Calculated properties

Calculations on rhombohedral Cr₄BiSe₈ in R-3m with DFT-r2SCAN yield an electronic DOS at the Fermi energy of 0.38 per eV per atom.
Calculations on trigonal Cr₂ScKO₈ in P-3m1 with DFT-r2SCAN yield a shortest Cr–O distance of 1.59 Å, a shortest Sc–O distance of 2.08 Å and a shortest K–O distance of 2.87 Å.
Calculations on orthorhombic Ga₆Cr₂Ti₃ in Pmmn with DFT-HSE06 yield a calculated band-gap energy of 0.00 eV.
Calculations on tetragonal Al₂AuIr₂MnTi₂ in P-4m2 with DFT-r2SCAN yield an ε_2^inter(0.5 eV) of 33, an ε_2^inter(0.75 eV) of 30, an ε_2^inter(1 eV) of 19, an ε_2^inter(1.25 eV) of 19, an ε_2^inter(1.5 eV) of 21 and an ε_2^inter(2 eV) of 21.
Calculations on Sc3Ti in P63/mmc with DFT-r2SCAN yield a number of 3d electrons per scandium atom in filled states of 1.9, a band center ε_3d − E_F of occupied Sc states of -0.88 eV, a number of 3d electrons per titanium atom in filled states of 2.9 and a band center ε_3d − E_F of occupied Ti states of -0.82 eV.
Calculations on CaYS2 in P4/mmm with DFT-r2SCAN yield a maximum ρλ over the transport axes of 19.0 ×10⁻¹⁶ Ω m².
With DFT-r2SCAN, we obtain for tetragonal Ga₃In₄PdBa₂ in P-4m2 an electronic DOS at the Fermi energy of 0.52 per eV per atom.
With DFT-r2SCAN, we obtain for tetragonal Al₄GaAu₃Y₂ in P-4m2 a Fermi-level DOS including spin-orbit effects of 0.34 per eV per atom.
With r2SCAN+rVV10, we obtain for Ag3VSe2S2 in Cmm2 a shortest V–S distance of 2.22 Å, a shortest V–Se distance of 2.40 Å and a shortest Ag–S distance of 2.46 Å.
With r2SCAN+rVV10 shifted to the HSE06 gap, we obtain for monoclinic Sc₂LaNa₃Se₆ in C2/m a refractive index in the long-wavelength limit of 2.44, an optical permittivity ε_opt of 5.97, a refractive index n (λ = 589 nm) of 2.65, a Δn(λ → ∞) of 0.165, a birefringence at 589 nm of 0.240 and an energy at which direct absorption first reaches 1 per micrometre of 3.14 eV.
Calculations on Cs2Y2Te3Se in P3m1 with r2SCAN+rVV10 yield a Se-site V_zz of -2.60 ×10²¹ V/m² and an electric field gradient asymmetry η at the selenium nucleus of 0.00.
With DFT-r2SCAN, we obtain for orthorhombic Cu₂Si in Cmmm a ⟨q_Bader⟩(Cu) of 0.01 e and a ⟨q_Bader⟩(Si) of -0.02 e.